First-principles data

Task: estimate the LDA result for a neutral Sb vacancy defect (site 2 of 3) in Ga<sub>7</sub>P<sub>4</sub>Sb<sub>3</sub> (space group No. 8) (supercell size: 42 atoms, reference: pure elements) (remark: doubtful: it includes the strain energy of another functional's geometry).
Answer: defect formation enthalpy ΔH<sub>f</sub> 2.55 eV

Task: estimate the HSE06 result for a neutral Au vacancy defect in Pt-Au-Al compound PtAuAl<sub>4</sub> (space group No. 123) (supercell size: 24 atoms, reference: pure elements) (remark: doubtful: it includes the strain energy of another functional's geometry).
Answer: defect formation enthalpy ΔH<sub>f</sub> 2.85 eV

Q: What does r²SCAN give for a neutral S vacancy (site 2 of 2) in CsNa2CuS2 (space group I4mm) (30-atom cell, from the pure elements)?
A: The defect formation enthalpy ΔH<sub>f</sub> is 4.10 eV.

Q: What does LDA give for a neutral S vacancy defect (next to 3 Cd and 1 Zn) in CdZn<sub>5</sub>S<sub>2</sub>Se<sub>4</sub> (space group No. 156) (supercell size: 36 atoms, reference: pure elements) (remark: doubtful: it includes the strain energy of another functional's geometry)?
A: The defect formation enthalpy ΔH<sub>f</sub> is 3.14 eV.

Task: estimate the r²SCAN result for a neutral Cs vacancy defect in cesium platinum hydride Cs<sub>2</sub>PtH<sub>4</sub> (space group No. 136) (supercell size: 28 atoms, reference: pure elements).
Answer: defect formation enthalpy ΔH<sub>f</sub> 4.04 eV

Task: estimate the TM result for a neutral Pt-on-Se antisite (site 1 of 2) in a sheet of Pt2SSe3 (24-atom cell, from the pure elements) (remark: doubtful: it includes the strain energy of another functional's geometry).
Answer: defect formation enthalpy ΔH<sub>f</sub> 2.42 eV

Q: What does PET-OMAD-S (machine-learned potential) give for a neutral Se-on-Zn antisite (site 5 of 5) in MgZn5S4Se2 (space group Cm) (24-atom cell, from the pure elements)?
A: The defect formation enthalpy ΔH<sub>f</sub> is 3.59 eV.

Task: estimate the r²SCAN result for neutral interstitial H in Mo-Ga compound MoGa<sub>3</sub> (space group No. 136) (32-atom supercell, Ga-rich conditions).
Answer: defect formation enthalpy ΔH<sub>f</sub> 0.21 eV